crystal & symmetry & case & theory & result \\
\hline
orthorhombic nickel monosilicide (NiSi) & Pmmn & (010) slab, 11.4 Å slab & PBEsol & density of states within about 0.2 eV of the Fermi level 0.358 states/eV per atom \\
hexagonal CoCu & P$\bar{6}$m2 & (11$\bar{2}$0) slab, 6.2 Å slab & PBE & density of states within about 0.2 eV of the Fermi level 1.078 states/eV per atom; spin polarisation near the Fermi level -72.06 %; largest spin moment on one atom 1.889 μB \\